Calculated properties

| crystal | case | theory | remark | C_Q (e²qQ/h) of ¹⁷O [MHz] |
|---|---|---|---|---|
| amorphous InGaZnO4 (cooled at 3 K/ps) | O atom (bonded to 1 In, 2 Ga and 1 Zn; 2.18 Å from the defect) at an O vacancy (charge +2; the missing O was bonded to 1 In, 1 Ga and 2 Zn; nearest metals Zn at 1.8 Å, Zn at 1.8 Å, Ga at 2.7 Å, In at 3.0 Å and Zn at 3.0 Å) | LAK on r²SCAN geometries | such values missed their lab check; a learned potential made the glass; includes a lasting rearrangement of the glass | -3.08 |